| compound | space group | system | functional | remark | result |
|---|---|---|---|---|---|
| wurtzite AlN with In on 8.33% of the cation sites | - | (0001) film at 0% biaxial strain, one quasi-random Al44In4N48 cell | r2SCAN+rVV10 | - | mean BEC of Al perpendicular to c 2.54 e; mean c-axis Born effective charge of Al 2.69 e; mean BEC of In perpendicular to c 2.61 e; mean c-axis Born effective charge of In 2.82 e; mean BEC of N perpendicular to c -2.55 e; mean c-axis Born effective charge of N -2.70 e |
| SiC | P63mc | 4H, uniaxial compressive stress along [2-1-10] | HSE06 on r2SCAN geometries | past the first instability in r2SCAN; on a coarse k-mesh that may miss the band edges | band-gap energy at the highest point of the r2SCAN stress–strain curve 0.00 eV |
| bare Ru(0001) | - | reaction [C5H6O2]H* + HfCp(OMe)3 → [C5H6O2]Hf(C5H5)(OMe)2* + MeOH (HfCp(OMe)3 = (cyclopentadienyl)trimethoxohafnium) at a full inhibitor layer of acetylacetone (enol) (bound by Hacac → C5H7O2* + ½ H2; 2.5 per nm²), 1.57 nm² cell, gas at 10 Pa | transition-state theory on rev-vdW-DF2//r2SCAN+rVV10 | not checked against measurements; with estimated vibrations | log10 of the site-normalised net rate (s⁻¹) at 150 °C, parallel reactions not considered -8.1; log10 of the site-normalised net rate (s⁻¹) at 250 °C, parallel reactions not considered -7.7; log10 of the site-normalised net rate (s⁻¹) at 350 °C, parallel reactions not considered -7.4 |
| the transition state of the gas-phase addition Mo((CH3)3CN)2(N(CH3)2)2 + NH3 → Mo((CH3)3CNH)((CH3)3CN)(N(CH3)2)2(NH2) | - | singlet path | ωB97X-D3(BJ) | - | interatomic distance R(H-N) of the cleaving bond 1.37 Å; Mayer bond order (MBO) of the H–N bond being broken 0.40; length of the forming Mo–N bond 2.36 Å; BO_Mayer(Mo–N) of the forming bond 0.54; length of the forming H–N bond 1.21 Å; BO_Mayer(H–N) of the forming bond 0.49 |
| α-cristobalite SiO2 (101) with silanol number α_OH = 4.9 nm⁻² (single silanols) | - | N atom (in C7H11NZr; bonded to 2 C and Zr; accepting an H bond from O) of the adsorbed product of the step O-Zr(C5H5)(NMe2)2* + H → O-Zr(C5H5)(NMe2)* + HNMe2 (earlier: ZrCp(NMe2)3 binds at O-H and loses NMe2 as HNMe2), at a coverage of 0.61/nm² | r2SCAN ΔSCF on r2SCAN+rVV10 geometries | not checked against measurements; the product may have lower forms | N 1s core-level shift relative to N bonded to 2 C and Zr in gas-phase ZrCp(NMe2)3 -0.01 eV; initial-state part of the N 1s shift (relative to N bonded to 2 C and Zr in gaseous ZrCp(NMe2)3) 0.46 eV; final-state (screening) part of the N 1s shift (relative to N bonded to 2 C and Zr in gaseous ZrCp(NMe2)3) -0.47 eV |
| W(110) (clean surface) | - | reaction [C2H3O2]* + Ru(tmm)(CO)3 → [C2H3O2]Ru(tmm)(CO)2* + CO (Ru(tmm)(CO)3 = tricarbonyl(trimethylenemethane)ruthenium) at a full inhibitor layer of acetic acid (bound by AcOH → C2H3O2* + ½ H2; 7.4 per nm²), surface cell area 1.48 nm², p = 10 Pa | transition-state theory on rev-vdW-DF2//r2SCAN+rVV10 | not checked against measurements; an unconfirmed saddle; with estimated vibrations | activation energy of the reaction from the adsorbed state, from the local Arrhenius slope at 250 °C 1.54 eV; decadic logarithm of the rate coefficient in s⁻¹ for reaction out of the adsorbed state at 250 °C -4.5; log10(k_rev/s⁻¹) at 250 °C 6.2; log10 of the reaction probability at 250 °C -20.2 |
| AsH3 on Si(100)-(2×1) with each dimer atom capped by a single H | - | molecularly adsorbed at 0.85 per nm² | r2SCAN+rVV10 | - | closest-contact distance between adsorbate As and surface H atoms not bonded to each other 2.96 Å; largest Δd(As-H) on adsorption 0.004 Å |
| aqueous reaction of water with the SiO2 model cluster Si(OSiH3)2(OCH3)-OSiH3 that breaks the Si–O bond | - | in neat water with 3 additional explicit waters, associative route | ωB97M-V/C-PCM//B3LYP-D4 | this method missed its lab check | complexation free energy at 25 °C (reactant complex minus separated reactants) 23.9 kJ mol⁻¹; Gibbs energy of activation Δ‡G for TS1 measured from the isolated reactants (formation of the Si-O bond, 25 °C) 64.0 kJ mol⁻¹; Gibbs free energy of the first intermediate (adduct) relative to the separated reactants at 25 °C 60.5 kJ mol⁻¹; Gibbs free energy of the second intermediate (adduct) relative to the separated reactants at 25 °C 91.8 kJ mol⁻¹; Int3 adduct free energy vs. free reactants (25 °C) 75.6 kJ mol⁻¹; relative Gibbs energy of intermediate 4 (adduct, 25 °C, separated reactants taken as zero) 73.3 kJ mol⁻¹ |
| gas-phase dissociative electron attachment e⁻ + SH(OEt) → SH⁻ + OEt | - | - | PBE0-D3(BJ)//ωB97X-D3(BJ) | not checked against measurements; a structure keeps a stray imaginary mode | E_th (thermochemical, 0 K) 0.20 eV |
| clean TiN(100) surface | - | reaction [C4H9S]* + Ru(EtCp)2 → EtCp* + [C4H9S]Ru(EtCp) (Ru(EtCp)2 = bis(ethylcyclopentadienyl)ruthenium) at a full inhibitor layer of butanethiol (bound by BuSH → C4H9S* + ½ H2; 5.6 per nm²), less one molecule per cell,, surface cell area 1.78 nm², p = 10 Pa | transition-state theory on rev-vdW-DF2//r2SCAN+rVV10 | not checked against measurements; from a constrained structure, not a true saddle; the reference layer relaxed to a lower form; with estimated vibrations | decadic logarithm of the rate coefficient in s⁻¹ for reaction out of the adsorbed state at 250 °C -32.9 |
| aqueous half-reaction [RuF(H2O)5]³⁺ + e⁻ ⇌ [RuF(H2O)5]²⁺ | - | - | PBE0-D3(BJ)/SMD//B3LYP-D4 with 12 explicit outer waters | the method's mean absolute error on like measurements is 0.19 V | E⁰ vs. standard hydrogen electrode 1.21 V |
| the aqueous cleavage of the Si-Br bond of SiH2(SiH3)-Br (a cluster model of silicon after a halogen's etch) by HF | - | 3 further explicit waters, etchant at 1 mol/L, associative path | ωB97M-V/SMD//B3LYP-D4 | this method missed its lab check | E_elec(RC) rel. to isolated reactants -20.9 kJ mol⁻¹; E_elec rel. to isolated reactants (TS1, Si-F formation, 2 × H transfer) -19.7 kJ mol⁻¹; electronic energy of INT (adduct) relative to infinitely separated reactants -58.8 kJ mol⁻¹; ΔE_el(separated reactants → product complex) -75.3 kJ mol⁻¹ |
| ZnInGaO4 | R3m | Zn-site Y | r2SCAN with HSE06 band edges + a hydrogenic model with r2SCAN's band mass | the host's gap may be too narrow; this method missed its lab check | donor level (0/1+) above E_v 3.00 eV; donor ionization energy (0/1+) 0.03 eV |
| (10-14) MgCl2 | - | reaction Mg* + en(g) → Mg(en)* (en = ethylenediamine) at a top Mg atom (originally bonded to 5 Cl), 1.56 nm² slab cell | r2SCAN+rVV10 | not checked against measurements | reaction energy of the ligand uptake step -1.94 eV |
| Cu(111) (clean surface) | - | reaction Hacac → acac* + H* (by O-H scission; Hacac = acetylacetone (enol)), in-plane cell area 0.88 nm² | r2SCAN+rVV10 | - | d_TS(O–H) of the bond cleaved in the reaction 1.39 Å; lower bound on the saddle-point imaginary frequency 1167 1/cm; zero-point correction to the activation energy measured from the separated reactants -0.23 eV |
| SiGe (F-43m) at a substitutional Sb doping level of 7.3×10²⁰ cm⁻³ (Si-site dopant fraction x = 3.12%) | - | periodically doped ordered alloy, neutral impurities, r2SCAN cell parameters from before doping, excluding SOC | TASK on r2SCAN geometries | not checked against measurements | E_F relative to the CB edge (undoped host, rigid bands, equal number of added electrons) 0.237 eV; rigid-band density of states at the Fermi level of the undoped host at the same electron concentration 4.6e+21 per eV per cm³ |